DFT results

With a learned potential (on structures that it relaxed and DFT didn't), we obtain for MoO3 (space group I-43m) (ion: H, by: interstitial, directions: 3) a migration barrier for interstitial H in all three directions, by a learned potential of 0.94 eV.
With a learned potential (on structures that it relaxed and DFT didn't), we obtain for SrGa2O4 (space group I-4) (ion: H, by: interstitial, directions: 3) a migration barrier for interstitial H in all three directions, by a learned potential of 0.89 eV.
Calculations on Li4MoO5 (space group I4) (ion: H, by: interstitial, directions: 3) with a learned potential (on structures that it relaxed and DFT didn't) yield a migration barrier for interstitial H in all three directions, by a learned potential of 0.62 eV.
With a learned potential (on structures that it relaxed and DFT didn't), we obtain for Ba2ScMoO6 (space group I4/mmm) (ion: H, by: interstitial, directions: 3) a migration barrier for interstitial H in all three directions, by a learned potential of 0.61 eV.